According to r2SCAN+rVV10, acetylacetone (enol) adsorbed on fluorinated rutile SnO2(110), with 4.7 terminal F and 4.7 bridging F per nm² (molecular adsorption, coverage 0.78 nm⁻²) has a shortest adsorbate–surface O–Sn distance of 2.23 Å, a largest change in O-H bond length on adsorption of -0.058 Å, a largest change in C-O bond length on adsorption of 0.025 Å and a largest C-C bond length change upon adsorption of -0.019 Å.